First-principles data

| Crystal | Symmetry | Functional | Minimum first-shell distance around Mn [Å] | Distance from manganese to the furthest atom in its first coordination sphere [Å] |
|---|---|---|---|---|
| β-Mn2V2O7 | C2/m | DFT-r2SCAN | 2.057 | 2.194 |
| Al1 As1 Fe1 Mn1 | No. 4 | DFT-PBEsol | 2.362 | 3.013 |
| Fe1 Ge2 Mn1 | No. 4 | DFT-PBE | 2.413 | 2.905 |
| manganese phosphorus trisulfide (MnPS3) | No. 12 | rev-vdW-DF2 | 2.569 | 2.576 |
| Fe3 Mn1 Ni4 | No. 10 | DFT-PBEsol | 2.462 | 2.487 |
| Mn1 Pb4 S2 Te3 | No. 12 | DFT-PBEsol | 2.550 | 3.071 |
| Fe3 Mn1 | No. 10 | DFT-PBEsol | 2.389 | 2.413 |